1. HfZrPbSrO6 in I-4: SevenNet-0 (machine-learned potential) (remark: doubtful: the cell and its end members may not have kept one structure) excess enthalpy over a mechanical mixture of I4/m Sr2ZrHfO6 and I4/m Pb2ZrHfO6 -2.648 meV per atom